First-principles data

According to ωB97M-V//r²SCAN+rVV10, the reaction [C2H5O]* + HfCp(NMe2)3 → NMe2* + [C2H5O]Hf(C5H5)(NMe2)2 (HfCp(NMe2)3 = (cyclopentadienyl)tris(dimethylamido)hafnium) at a full inhibitor layer of ethanol (bound by EtOH + OH* → C2H5O* + H2O; 5.9 per nm²), less one molecule per cell, on amorphous HfO<sub>2</sub> with 6.7×10¹⁴ OH/cm² (1.19 nm² cell) (remark: not checked against measurements; in the adsorbed product the ligand only bridges to the surface; one patch of a glass that a learned potential made) has a ΔE<sub>rxn</sub> (separated reactants → adsorbed products) of 1.13 eV.
At the RPBE//rev-vdW-DF2 level, the reaction SiHOCH(CH2N(CH3)2)(CH3)* → SiOCH(CH2N(CH3)2)(CH3)* + H* on Ni(111) (remark: not checked against measurements) shows a reaction energy with each species adsorbed separately of -0.36 eV.
According to RPBE//rev-vdW-DF2, the decomposition step of surface-bound cyclic C(CHC)CCHCHCH to cyclic C(CHC)CCCHCH plus adsorbed H on Ir(111) (remark: not checked against measurements) has a reaction energy with each species adsorbed separately of 0.08 eV.
At the r²SCAN+rVV10 level, the reaction Hf(NMe2)4 → Hf(NMe2)3* + NMe2* (Hf(NMe2)4 = tetrakis(dimethylamido)hafnium) at a full inhibitor layer of methanethiol (bound by MeSH → CH3S* + ½ H2; 6.1 per nm²) on bare Cu(111) (1.48 nm² cell) (remark: not checked against measurements; a product has no bond to the surface, and might desorb; a surface atom is drawn up, over an unknown barrier; other bonds change too) shows a ΔE<sub>rxn</sub> (separated reactants → adsorbed products) of 1.27 eV.
According to r²SCAN+rVV10, the ligand transfer Cl* + H(Me2amd) → Me2amd* + HCl (Me2amd = N,N'-dimethylacetamidinate), which hands Me2amd to a top Cu atom (originally bonded to 3 Cl) on (110) CuCl (1.60 nm² cell) (remark: not checked against measurements; the product has a lower form; the whole slab distorted, so it may not be the real surface) has a net reaction energy including product desorption, relative to the separated reactants of 0.34 eV and an E<sub>des</sub> of the gaseous product of 0.38 eV.
At the RPBE//rev-vdW-DF2 level, detachment of OH from surface-bound Ru(OH), with both OH and Ru staying adsorbed, on Ru(0001) (remark: this method puts whole depositions too far uphill) shows a reaction energy with each species adsorbed separately of 0.65 eV.
According to rev-vdW-DF2, the loss of one B atom from adsorbed BN(CH<sub>3</sub>)<sub>2</sub> to the Mo(110) surface, leaving N(CH<sub>3</sub>)<sub>2</sub>* and B* (remark: not checked against measurements) has a reaction energy with each species adsorbed separately of 0.47 eV.
According to rev-vdW-DF2//r²SCAN+rVV10, the reaction O-H* + Mo(MeCp)(CO)2(NO) → O-Mo(CO)2(NO)* + MeCpH (Mo(MeCp)(CO)2(NO) = dicarbonyl(methylcyclopentadienyl)(nitrosyl)molybdenum) at a full inhibitor layer of acetic acid (bound by AcOH + OH* → C2H3O2* + H2O; 5.4 per nm²), less one molecule per cell, on amorphous Al2O3 with 7.2 OH per nm² (1.11 nm² cell) (remark: not checked against measurements; one patch of a glass that a learned potential made; the reference layer relaxed to a lower form; the slab has a lower form) has a ΔE<sub>rxn</sub> (separated reactants → adsorbed products) of 1.63 eV and an energy of the separated products relative to the separated reactants of 2.07 eV.
According to rev-vdW-DF2, Al–Cl bond cleavage in Al(N(CH<sub>3</sub>)<sub>2</sub>)Cl<sub>2</sub>* yielding Al(N(CH<sub>3</sub>)<sub>2</sub>)Cl* and Cl* on the Al/Rh termination of RhAl(110) (remark: this method puts whole depositions too far uphill) has a reaction energy with each species adsorbed separately of -0.13 eV.
According to RPBE//rev-vdW-DF2, the W(CH<sub>3</sub>)<sub>3</sub>* fragmentation step giving W(CH<sub>3</sub>)<sub>2</sub>* + CH<sub>3</sub>* on an W(110) slab (remark: this method puts whole depositions too far uphill) has a reaction energy with each species adsorbed separately of -0.74 eV.
At the RPBE//rev-vdW-DF2 level, the reaction Al(C2H5)(acac)* → Al(acac)* + C2H5* on Al/Ni-terminated NiAl(110) (acac: acetylacetonate) (remark: this method puts whole depositions too far uphill) shows a reaction energy with each species adsorbed separately of 0.46 eV.
At the PBE0-D3(BJ) on r²SCAN+rVV10 geometries level, the reaction Si-O + H2 → Si-H + H-O of one molecule with one Si-O bond in glassy Si<sub>2</sub>N<sub>2</sub>O (at one 1.68 Å bond picked for a low product, with the attacked Si bonded to 3 O and 1 N, and the leaving O to 2 Si at an angle of 89° to the bond) (remark: the same calculation in r2SCAN+rVV10 missed its lab check on reaction energies; a learned potential made the glass; other bonds change too) shows a ΔE<sub>rxn</sub> (vs. free molecule + empty glass, negative = favourable) of -0.23 eV.
At the r²SCAN+rVV10//rev-vdW-DF2 level, the transformation of surface-bound Ta(NH<sub>3</sub>)F<sub>2</sub> into surface-bound Ta(NH<sub>2</sub>)(HF)F on the nitrogen-terminated (10-11) face of epsilon-TaN (remark: this method puts whole depositions too far uphill) shows a reaction energy with each species adsorbed separately of 1.31 eV.
At the optB88-vdW//rev-vdW-DF2 level, the reaction Ru(CO)* → Ru* + CO* on Al-terminated RuAl(100) (remark: this method puts whole depositions too far uphill) shows a reaction energy with each species adsorbed separately of 1.35 eV.
According to RPBE//rev-vdW-DF2, SiCl<sub>3</sub>I* → SiCl<sub>2</sub>I* + Cl* on the Si-terminated TaSi<sub>2</sub>(10-12) surface (remark: not checked against measurements) has a reaction energy with each species adsorbed separately of -0.76 eV.
According to rev-vdW-DF2//r²SCAN+rVV10, the reaction BH* → B* + H* (decomposition of an adsorbed fragment; the group's H moves to a surface Ge atom that is two bonds from its site) bridging the two atoms of one dimer (Ge and Ge) on otherwise clean Ge(001)-(2×1) surface (2.56 nm² cell) (remark: not checked against measurements) has a ΔE<sub>rxn</sub> of 0.28 eV.
According to r²SCAN+rVV10, the reaction [C2H6N]* + Mo(C6H6)2 → [C2H6N]Mo(C6H6)* + C6H6 at a full inhibitor layer of bis(dimethylamino)dimethylsilane (bound by SiMe2(NMe2)2 → SiC4H12N* + C2H6N*; 1.1 per nm²), less one molecule per cell, on clean (100)-oriented TiN surface (1.78 nm² cell) (remark: not checked against measurements; a structure isn't fully relaxed; its electronic state is in doubt) has a ΔE<sub>rxn</sub> (separated reactants → adsorbed products) of -1.20 eV and an energy of the separated products relative to the separated reactants of -0.66 eV.
According to r²SCAN on r²SCAN+rVV10 geometries, the reaction Si-O + HCl → Si-Cl + H-O of one molecule with one Si-O bond in amorphous SiO2 (at one 1.63 Å bond picked for a low product, with the attacked Si bonded to 4 O, and the leaving O to 2 Si at an angle of 143° to the bond) (remark: the same calculation in r2SCAN+rVV10 missed its lab check on reaction energies; a learned potential made the glass) has a ΔE<sub>rxn</sub> (vs. free molecule + empty glass, negative = favourable) of -0.15 eV.
At the ωB97M-V//r²SCAN+rVV10 with a CCSD(T) cluster correction level, the reaction SiH4 → SiH3* + H* (opening one of the surface's Si-Si bonds) on Si(100)-(2×1) with two H per dimer, one on each dimer atom (1.18 nm² cell) (remark: not checked against measurements) shows a ΔE<sub>rxn</sub> (separated reactants → adsorbed products) of -0.25 eV.
At the rev-vdW-DF2 level, the reaction Al(C2H5)3* → Al(C2H5)2* + C2H5* on Al/Ir-terminated IrAl(110) (remark: this method puts whole depositions too far uphill; a bond is so stretched that an adsorbate may be little more than its pieces) shows a reaction energy with each species adsorbed separately of -0.47 eV.
According to rev-vdW-DF2, the splitting of SiHN(CH<sub>3</sub>)<sub>2</sub>* into N(CH<sub>3</sub>)<sub>2</sub>* and SiH* on the CoSi<sub>2</sub>(111) surface with silicon as the outermost layer (remark: not checked against measurements) has a reaction energy with each species adsorbed separately of 0.00 eV.
According to rev-vdW-DF2, the reaction Rh(cod)* → Rh* + cod* on Rh(211) (cod: 1,5-cyclooctadiene) (remark: this method puts whole depositions too far uphill) has a reaction energy with each species adsorbed separately of 0.19 eV.
At the RPBE//rev-vdW-DF2 level, the transfer of one hydrogen atom from adsorbed Mo(NH<sub>2</sub>)(CO)<sub>3</sub> to the Mo/N-terminated β-Mo<sub>2</sub>N(001) surface to leave adsorbed Mo(NH)(CO)<sub>3</sub> (remark: this method puts whole depositions too far uphill) shows a reaction energy with each species adsorbed separately of -0.02 eV.
At the RPBE//rev-vdW-DF2 level, the reaction SiF2I* → SiF2* + I* on Si-terminated MnP-type RhSi(011) (axes b < a < c) (remark: not checked against measurements) shows a reaction energy with each species adsorbed separately of -0.30 eV.
According to HSE06-D3(BJ)//r²SCAN+rVV10, the reaction [C4H9S]* + HfCl4 → Cl* + [C4H9S]HfCl3 at a full inhibitor layer of butanethiol (bound by BuSH + OH* → C4H9S* + H2O; 2.7 per nm²) on amorphous TiO<sub>2</sub> with 4.1×10¹⁴ OH/cm² (1.46 nm² cell) (remark: not checked against measurements; in the adsorbed product the ligand only bridges to the surface; one patch of a glass that a learned potential made) has a ΔE<sub>rxn</sub> (separated reactants → adsorbed products) of -1.48 eV.
According to optB88-vdW//rev-vdW-DF2, the CH<sub>3</sub>C(N)NCH(CH)CH<sub>2</sub>* fragmentation step giving CH<sub>3</sub>C(N)N* + CH<sub>2</sub>CHCH* on a CoAl(110) slab with an Al/Co mixed termination (remark: not checked against measurements) has a reaction energy with each species adsorbed separately of -0.46 eV.
According to RPBE//rev-vdW-DF2, the reaction Al(acac)(CH3)* → Al(CH3)* + acac* on Al-terminated θ-CuAl2(001) (acac: acetylacetonate) (remark: this method puts whole depositions too far uphill; the surface itself rearranges) has a reaction energy with each species adsorbed separately of 0.49 eV.
According to RPBE//r²SCAN+rVV10, the reaction NH3(g) → NH2* + H* (dissociative adsorption) at neighbouring atoms of two dimers in one row (bare Ge and bare Ge) on 2×1-reconstructed clean Si(001) (2.36 nm² cell) (remark: not checked against measurements; a state with two lone dangling bonds may have a lower, spin-polarized form) has a reaction energy relative to the separated reactants of -0.15 eV.
At the r²SCAN+rVV10//rev-vdW-DF2 level, the reaction CH2C(CH2)NC* → CH2CCH2* + CN* on Ni-terminated δ-Ni2Si(100) (axes b < a < c) (remark: not checked against measurements) shows a reaction energy with each species adsorbed separately of -0.02 eV.
At the r²SCAN+rVV10 level, the reaction Si-H* + Hf(NMe2)4 → Si-NMe2* + HfH(NMe2)3 (Hf(NMe2)4 = tetrakis(dimethylamido)hafnium) on (0001)-oriented 4H-SiC whose topmost Si atoms each carry one chemisorbed H (0.98 nm² cell) (remark: not checked against measurements; on the hexagonally stacked one of this polytype's two terraces) shows an energy of the separated products relative to the separated reactants of 0.81 eV.
At the r²SCAN+rVV10 level, the reaction N-GaMe2* + NH2 → N-GaMe(CH2)* + NH3 (hydrogen abstraction by a radical; following N-H* + GaMe3 → N-GaMe2* + CH4; the grafted Ga is bonded to one N and one NH2 of the surface) on GaN(10-10), with one NH2 on each top Ga and one H on each top N (0.99 nm² cell) (remark: not checked against measurements) shows an energy of the separated products relative to the separated reactants of -0.39 eV, a final-state energy with the by-product desorbed, referenced to the isolated reactants (best site found) of -0.45 eV, a reaction energy ΔE<sub>r</sub> before product desorption, referenced to the separated reactants of -0.72 eV and a gaseous product desorption energy of 0.33 eV.
At the optB88-vdW//rev-vdW-DF2 level, the dissociation of adsorbed SiCl<sub>2</sub>I into adsorbed SiClI and Cl on the Co/Si-terminated CoSi(100) surface (remark: not checked against measurements) shows a reaction energy with each species adsorbed separately of 0.09 eV.